First-principles data

Task: estimate the r²SCAN+rVV10 result for the initially bare anatase TiO<sub>2</sub>(001) surface at an adsorbed HBr coverage of 3.1 nm⁻² (1.28 nm² supercell) (remark: a rebuilt layer, which a real surface needn't reach; from a provisional projection; the starting surface has a lower form).
Answer: mean Br-Ti ICOHP (added Br bonded to 1 Ti) -3.69 eV and mean Br-Ti bond order ICOBI (added Br bonded to 1 Ti) 0.83